r2SCAN meta-GGA predicts that the Ti6C2N(101) surface (P42/mnm, #136) (slab thickness = 8.7 Å) has a calculated electronic band gap of 0.00 eV. r2SCAN meta-GGA predicts that the (001) surface of Ge2Si (P2/m) (9.7 Å film, hydrogen-capped) has a calculated electronic band gap of 1.18 eV.